Calculated properties

Formula; Symmetry; System; Method; Remark; Result; observed
(100)-oriented MnFeSi2 surface; P2_1; 4.4 Å thick; DFT-r2SCAN; doubtful: it includes the strain energy of another functional's geometry; specific surface energy 1.8 J m⁻²; -
InSbS3; C2/m; atomically thin sheet, 2-layer; rVV10; -; electron affinity 5.0 eV; -
Si13C; Imm2; neutral Si vacancy (site 1 of 7), 28-atom cell; OFR2; -; calculated occupied-unoccupied gap 0.000 eV; -
Sr5V4O15; P-3m1; -; DFT-r2SCAN; doubtful; harmonic average of the effective mass of holes over crystal directions 1.756 mₑ; -
Mg2Cr2O7; C2/m; -; DFT-HSE06; -; maximum site-projected spin moment 1.225 Bohr magnetons; -
(100)-oriented Ag5Al3 surface; C2/m; 4.6 Å thick; DFT-PBEsol; -; WF 4.3 eV; -
β-CsBiS2; -; Bi-site Sn, substitution level 1/8; DFT-PBEsol; -; "calculated widest gap in the density of states around E_F 0.871 eV; calculated occupied-unoccupied gap 0.000 eV"; undoped CsBiS2 (β, CsSbS2 type, P21/c): band gap = 1.43 eV
(110)-oriented TiAu2Al surface; Fm-3m; 4.5 Å thick; DFT-r2SCAN; -; DOS within ~0.2 eV of E_F 0.919 states/eV per atom; -
MgBrAt; C2/m; -; HSE06+D3; -; V/N 33 Å³/atom; -
Ga4BAs4Sb; R3m; neutral As vacancy (site 1 of 4), 40-atom cell; DFT-HSE06; doubtful; "net spin magnetic moment per cell 0.000 Bohr magnetons; maximum site-projected spin moment 0.000 Bohr magnetons"; -
YAu; -; (100)-cut slab, thickness ≈ 11 Å, Ag substituted for the outermost Au; DFT-PBEsol; -; DOS within ~0.2 eV of E_F 0.726 states/eV per atom; -
BeCuGaSe3; Cm; -; DFT-HSE06; -; calculated E_g 1.8 eV; -
Ca3MnNiO6; R-3c; Mn-site Sn, substitution level 1/4; r2SCAN+rVV10; not the ground state; "net spin magnetic moment per cell 17 Bohr magnetons; maximum site-projected spin moment 2.572 Bohr magnetons"; -
Ga5AlN5As; P3; -; revTPSS; -; optical transition energy (median) 5.873 eV; -
HgZn5S6; P3m1; P substituting for S (site 5 of 6), 1 in 24; r2SCAN+D3(BJ)-ATM; doubtful: the moment doesn't fit the electron count, so bands are partly filled on this k-mesh; "net spin magnetic moment per cell 0.556 Bohr magnetons; maximum site-projected spin moment 0.131 Bohr magnetons"; -
Ti4CrGe3; I4/mcm; (101) surface, 8.8 Å film; HSE12s; -; WF 4.0 eV; -
Cu3Au-type VIr3; -; vanadium-site Ta, substitution level 1/8; DFT-PBEsol; -; "unit cell dimension a 3.806 Å; ⟨d⟩ from the doped site to its 12 NNs 2.723 Å; atomic volume change ΔΩ/Ω_0 0.968 %"; -
Cs2AuP; Cmcm; -; DFT-HSE06; -; bulk modulus K 17 GPa; -
Pd6Au3In2Sb; Immm; -; PET-MAD-S 1.6 (machine-learned potential); -; V/N 17 Å³/atom; -
Cr5Co; Cmmm; -; DFT-PBEsol; doubtful; bulk modulus K 244 GPa; -
(110)-oriented MgSc3Pd2 surface; P4/mmm; 11.9 Å thick; r2SCAN+D3(BJ)-ATM; -; WF 3.7 eV; -
Sc3In3AlN7; R3m; Hf substituting for Sc (site 1 of 3), 1 in 9; DFT-r2SCAN; doubtful; ΔE_sub 0.4 eV; -
(110)-oriented Bi2Si2O7 surface; C2/m; 11.1 Å thick; r2SCAN+D3(BJ)-ATM; -; calculated smallest direct gap 3.248 eV; -
(10-10)-oriented TaMoAs2 surface; P-3m1; 8.6 Å thick; DFT-HSE06; -; WF 4.6 eV; -
Hf2SnSe6; C2/m; sheet, 2 layers; DFT-r2SCAN; -; calculated smallest direct gap 1.243 eV; -
VSCl; C2/m; -; DFT (LDA); doubtful: it includes the strain energy of another functional's geometry; E_form -1.3 eV/atom; -
(001)-oriented NbMoSi surface; Pnma; 4.0 Å thick; DFT-HSE06; doubtful: it includes the strain energy of another functional's geometry; specific surface energy 2.7 J m⁻²; -
CsKSnF6; P3m1; -; DFT (LDA); -; electron effective mass m* 0.61 mₑ; -
Al6NAsSb4; C2; Sb-site Bi (site 1 of 4), substitution level 1/16; DFT-r2SCAN; -; ΔE_sub 0.7 eV; -
Sc2Hf3ZrAl6; Imm2; -; DFT-HSE06; -; DOS within ~0.4 eV of E_F 0.581 states/eV per atom; -
epsilon-titanium monoxide; -; Ti-site Pb (3-fold site), substitution level 1/18; DFT (LDA); -; DOS within ~0.4 eV of E_F 0.236 states/eV per atom; -
InSbSe3; -; atomically thin sheet; DFT-r2SCAN; -; IP 5.4 eV; -